First-principles data

Q: What does r2SCAN give for Ru₇Ti₄Ge₆ (Im3̄m)?
A: The closest Ru–Ge contact distance is 2.43 Å and the closest Ti–Ru contact distance is 2.81 Å.

Q: What does r2SCAN give for Ag₃NiLa₄ (P4/mmm)?
A: The imaginary dielectric function ε2 (interband only) at 3 eV is 9.8 and the imaginary dielectric function ε2 (interband only) at 5 eV is 5.9.

Q: What does r2SCAN+rVV10 give for C₁₀H₁₀Br₂O₂ (Cc)?
A: The band-gap shift per unit pressure is -130 meV/GPa, the computed ∂Eg/∂(ln V) is 1.46 eV, the computed change in the smallest direct energy gap per unit volumetric strain is 1.46 eV and the inverse volume compressibility is 11.2 GPa.

Task: estimate the r2SCAN+U result for Ca2TiReO6 (P21/m).
Answer: V/N 11 Å³ per atom

Task: estimate the r2SCAN result for Ga₂Sr₈Ge (C2/m).
Answer: log-log slope of magnetic moment versus volume 0.58 and inverse volume compressibility 18.9 GPa

Q: What does r2SCAN give for PbAgLu (P6̄2m)?
A: The V/N is 24 Å³ per atom.

Task: estimate the r2SCAN result for YZnAl2 (Cmcm).
Answer: CIELAB lightness 81, a* value 0.00, CIELAB b* (+ yellow, − blue) -1 and chroma C* 1

Q: What does r2SCAN+rVV10 give for SnCe₂Cs₂Se₆ (C2/m)?
A: The electric field gradient Vzz at Cs is -10.3 ×10²¹ V/m², the (Vxx − Vyy)/Vzz at the Cs site is 0.23, the abs(CQ) for Cs is 0.851 MHz, the Cs NQR frequency ν_NQR (highest line) is 0.181 MHz, the electric field gradient Vzz at Sn is -1.47 ×10²¹ V/m² and the (Vxx − Vyy)/Vzz at the Sn site is 0.35.